DFT results

According to GAM, Ni₃HfGe₂(10-10) surface in P6₃/mmc, no. 194 (7.0 Å thick film) (remark: doubtful: it includes the strain energy of another functional's geometry) has a surface energy per unit area of 1.93 J m⁻².

According to HSE, TaCsSBr₄(100) surface in C2, no. 5 (11.3 Å thick film) (remark: doubtful: it includes the strain energy of another functional's geometry) has a surface energy per unit area of 0.00 J m⁻².

At the EAM (force field) level, AlAg₅(11-20) surface in P-3m1, no. 164 (8.7 Å thick film) shows a surface energy per unit area of 1.09 J m⁻².

According to MACE-MPA-0 (machine-learned potential), TiTe₄(110) surface in P4/mcc, no. 124 (13.7 Å thick film) has a surface energy per unit area of 0.18 J m⁻².

At the r2SCAN+D4 level, Al₂In₂NP₃(11-20) surface in P3m1, no. 156 (5.8 Å thick film) (remark: doubtful: it includes the strain energy of another functional's geometry) shows a surface energy per unit area of 0.95 J m⁻².

At the HSE level, Cu₂Ni₃Co(0001) surface in P-3m1, no. 164 (6.1 Å thick film) (remark: doubtful: it includes the strain energy of another functional's geometry) shows a surface energy per unit area of 1.56 J m⁻².

At the HISS level, the (110) surface of Co3CuAl2 in P4mm (7.9 Å film) (remark: doubtful: it includes the strain energy of another functional's geometry) shows a surface energy per unit area of 1.19 J m⁻².

According to r2SCAN+SOC, the (100) surface of SrIn2I4 in C2/m (18.2 Å film) has a surface energy per unit area of 0.05 J m⁻².

At the HISS level, ZnNiCaSr(11-20) surface in R3m, no. 160 (8.3 Å thick film) (remark: doubtful: it includes the strain energy of another functional's geometry) shows a surface energy per unit area of 0.64 J m⁻².

According to r2SCAN+rVV10, Zr₂N(101) surface in I4₁/amd, no. 141 (8.1 Å thick film) has a surface energy per unit area of 2.50 J m⁻².

According to GGA-PBEsol, Sn₈Co(10-10) surface in P-62m, no. 189 (6.9 Å thick film) has a surface energy per unit area of 0.39 J m⁻².

According to PET-OMat-S (machine-learned potential), the (11-20) surface of InGa4Bi in P6/mmm (7.1 Å film) has a surface energy per unit area of 0.32 J m⁻².

At the r2SCAN+SOC level, CrNb₃(110) surface in Fm-3m, no. 225 (6.7 Å thick film) shows a surface energy per unit area of 2.42 J m⁻².

At the PET-OMAD-S (machine-learned potential) level, the (010) surface of LaZrNbN3 in P21/m (9.9 Å film) shows a surface energy per unit area of 1.80 J m⁻².

At the PET-OMat-S (machine-learned potential) level, GaTi₂(001) surface in Cmcm, no. 63 (4.5 Å thick film) shows a surface energy per unit area of 1.65 J m⁻².

According to PET-OMat-S (machine-learned potential), the (100) surface of CoPSe in P21/c (16.6 Å film) has a surface energy per unit area of 0.50 J m⁻².